| Formula | Case | Method | Remark | ¹¹⁵In nuclear quadrupole coupling constant (C_Q) [MHz] |
|---|---|---|---|---|
| amorphous InGaZnO4 | In atom (bonded to 6 O; 3.16 Å from the defect) at interstitial H (charge +1; as a hydroxyl; nearest metals In at 2.5 Å, Ga at 2.5 Å, Zn at 2.5 Å, In at 2.5 Å and In at 3.0 Å) | LAK on r²SCAN geometries | such values missed their lab check, which had only other elements; a learned potential made the glass | -98 |